amorphous In-Zn-O with In:Zn = 1:3, Zn atom (with a share of the trapped electrons; neighbours O at 1.93 and 2.04 Å; nearest metal Zn at 2.48 Å; 2.03 Å from the defect) at an O vacancy holding one H (charge -1; as H on metal; the missing O was bonded to 1 In and 3 Zn; nearest metals Zn at 1.9 Å, Zn at 2.0 Å, Zn at 2.1 Å, In at 2.1 Å and Zn at 3.0 Å)
functional: r²SCAN
remark: such values missed their lab check; a learned potential made the glass; it may ionize in a larger cell; metals trap two of the electrons, and in HSE06 such forms are almost never as stable as charge +1
⁶⁷Zn quadrupole coupling constant (C_Q): 40.7 MHz
EFG asymmetry parameter η: 0.68

tetragonal P42/nmc ZrO2 with Y and Nb substituting 6.25% and 6.25% of the cations, respectively, clamped to the polar phase's (001) plane at -2% biaxial strain, in its own lowest orientation, one quasi-random Zr28Y2Nb2O64 cell
functional: GGA-PBEsol
remark: the same calculation in r2SCAN+rVV10 missed its lab check
⟨ε^S⟩, static relative permittivity: 40.8
static dielectric constant ε33 along the film normal (fixed strain, 4-fold axis along the normal): 23.1
smallest principal static relative permittivity, strain-clamped: 23.1
intermediate principal static dielectric constant at constant strain: 47.6
highest principal static k value at fixed strain: 51.7

low-density a-InGaZnO4 model with ρ = 5.53 g·cm⁻³, Zn atom (bonded to 3 O; to 4 O without the defect; 3.30 Å from the defect) at interstitial H (charge -1; as H on metal; nearest metals Ga at 1.7 Å, Zn at 1.8 Å, Zn at 2.1 Å, Zn at 3.3 Å and Ga at 3.7 Å)
functional: HSE06 on r2SCAN geometries
remark: such values missed their lab check; a learned potential made the glass; usually not the lowest form at this charge; includes a lasting rearrangement of the glass
⁶⁷Zn quadrupole coupling constant (C_Q): 51.6 MHz

a (001) superlattice of anatase TiO2 and GeO2, 2 and 2 cation planes in turn, stress-free, space group P21/m
functional: r2SCAN+rVV10
remark: not checked against measurements
average bond length at the Ge sites: 1.891 angstrom
d_min of Ge bonds: 1.871 angstrom
effective CN of Ge atoms: 6
maximum Ge displacement from the ideal position: 0.07 angstrom
average bond length at the Ti sites: 1.940 angstrom
d_min of Ti bonds: 1.914 angstrom

the reaction Mo(OH)* → Mo* + OH* on Mo/Si-terminated tetragonal MoSi2(110)
functional: RPBE//rev-vdW-DF2
remark: this method puts whole depositions too far uphill
reaction energy for separately adsorbed reactants and products: 0.88 eV

a Ga dangling bond (backed by three N) near the interface of Si3N4 on the polar faces of GaN, 0.6 Å into the GaN from interface 1, the Ga face, (0001), of GaN against Si3N4, Fermi level at the VBM of GaN, against H2 molecules
functional: r²SCAN
remark: one site in one model; the defect moves or rebonds away from this site; not checked against measurements
E_f from the H-passivated site, q = -1: 2.83 eV

AlH3Cl(ads) → AlH2Cl(ads) + H(ads) on Al-terminated RuAl(100)
functional: r2SCAN+rVV10//rev-vdW-DF2
remark: the same calculation in rev-vdW-DF2 missed its lab check
ETS − EIS, with the adsorbed reactant as initial state: 1.12 eV

bimolecular gas-phase insertion step SiH2 + RhCl3 → Rh(SiH2Cl)Cl2
functional: transition-state theory with Eckart tunneling on r2SCAN-D4//ωB97X-D3(BJ)
remark: the same calculation in ωB97M-V missed its lab check on rates; in ωB97M-V at 300 °C it's limited by collisions, so only an upper bound; a ground state's spin is unsure; needs a change of spin, so may be far slower; overstated, as the saddle lies below the reactants; may be far slower at low pressure
log10 k_HPL (singlet pathway, T = 100 °C, k in cm³/molecule/s): -9.4
log10 k_HPL (singlet pathway, T = 200 °C, k in cm³/molecule/s): -9.3
log10 k_HPL (singlet pathway, T = 300 °C, k in cm³/molecule/s): -9.3
log10 k_HPL (singlet pathway, T = 400 °C, k in cm³/molecule/s): -9.2